Computed values

We ran HSE06@PBE on the rhombohedral ordered Ge$_{0.5}$Sn$_{0.5}$S$_{0.5}$Se$_{0.5}$(11-20) surface in R3m (t$_{film}$ = 6.0 Å) and found that its electron affinity is 4.01 eV.

When the orthorhombic AgAuS(100) surface in Cmcm (t$_{film}$ = 8.9 Å) is calculated with WC, the electron affinity is 4.26 eV.

We ran DFT (PBEsol) on the (11-20) surface of In2CS in R3m (7.7 Å film) and found that its electron affinity is 4.44 eV.

We ran DFT (PBEsol) on a thin (110)-oriented layer of InP (approximately 8 Å thick, with As on the outermost P sites) and found that its electron affinity is 3.85 eV.

We ran r²SCAN+D3(BJ) on a sheet of 24H-CdI2 in P3m1 (4 layers) and found that its electron affinity is 3.83 eV.

When the (100) surface of ZrO2 in Pca21 (10.6 Å film) is calculated with DFT (PBEsol), the electron affinity is 3.42 eV. When ZrO2 (phase not stated) is measured, the electron affinity is 2.5 eV.

When a neutral Se vacancy in a sheet of GaSe (36-atom host supercell) is calculated with DFT (PBEsol), the electron affinity is 4.64 eV.

When the monoclinic SnGeSb$_2$Te$_5$(010) surface in Cm (t$_{film}$ = 6.1 Å) is calculated with DFT (PBEsol), the electron affinity is 3.77 eV.

When an ultrathin sheet of AlIn$_5$Te$_3$Se$_3$ is calculated with HSE06 hybrid DFT (remark: doubtful), the electron affinity is 3.79 eV.

We ran PBE+D3(BJ) on an ultrathin sheet of hexagonal GaS in P6$_3$mc (N = 3 layers) and found that its electron affinity is 3.93 eV.

We ran RPBE on the rhombohedral PbCdTe$_2$(11-20) surface in R-3m (t$_{film}$ = 6.7 Å) and found that its electron affinity is 4.27 eV.

When a sheet of Pt4SeS7 in P3m1 (1 layer) is calculated with HSE03 (remark: doubtful), the electron affinity is 4.49 eV.

When the wurtzite ZnSe(10-10) surface in P6$_3$mc (t$_{film}$ = 13.8 Å) is calculated with HSE06@PBE, the electron affinity is 3.67 eV. In experiments on ZnSe (cubic, F-43m), the electron affinity is 4.09 eV.

We ran PBE+D3 on the rhombohedral ordered Cd$_{0.5}$Zn$_{0.5}$Se$_{0.5}$Te$_{0.5}$(11-20) surface in R3m (t$_{film}$ = 8.6 Å) and found that its electron affinity is 3.91 eV.

When an ultrathin sheet of GeSb$_2$SeTe$_3$ is calculated with DFT-LDA (remark: doubtful), the electron affinity is 4.93 eV.

When an ultrathin sheet of rhombohedral Sb$_2$SeTe$_2$ in R3m (N = 3 layers) is calculated with DFT-LDA (remark: doubtful), the electron affinity is 4.37 eV.

We ran HSE06@PBE on the (001) surface plane of reidite (ZrSiO$_4$) in I4$_1$/a (t$_{film}$ = 13.1 Å) and found that its electron affinity is 2.45 eV.

When the (010) surface of In4GaPAs4 in Imm2 (6.3 Å film) is calculated with DFT (PBEsol), the electron affinity is 4.72 eV.

When the (010) surface of In2GaAl3P3As3 in Cm (12.1 Å film) is calculated with HSE06 hybrid DFT, the electron affinity is 3.81 eV.

We ran DFT-LDA on a neutral Te vacancy (site 2 of 5) in a sheet of BiSb$_3$SeTe$_5$ (20-atom host supercell) (remark: doubtful) and found that its electron affinity is 4.53 eV.

When an ultrathin sheet of trigonal ordered GaTe$_{0.5}$Se$_{0.5}$ in P3m1 (layer count 1) is calculated with DFT-LDA (remark: doubtful), the electron affinity is 4.16 eV.

When an ultrathin sheet of WAsBr (with +2% equibiaxial strain applied in the sheet plane) is calculated with DFT-LDA (remark: doubtful), the electron affinity is 5.32 eV.

When the monoclinic Cs$_6$InAs$_3$(010) surface in P2$_1$/m (t$_{film}$ = 6.5 Å) is calculated with DFT (PBE), the electron affinity is 1.60 eV.

We ran DFT (PBEsol) on the tetragonal ordered In$_{0.2}$Ga$_{0.4}$Al$_{0.4}$As(100) surface in I-4m2 (t$_{film}$ = 6.1 Å) and found that its electron affinity is 4.95 eV.